{"formula": "AcBiPo", "sg": "I4/mmm", "xc": "r²SCAN", "ΔHf [eV/atom]": -1.25}
{"formula": "Tl3Sb2Te4I", "sg": "R-3m, no. 166", "xc": "r2SCAN+rVV10", "ΔHf [eV/atom]": -0.33}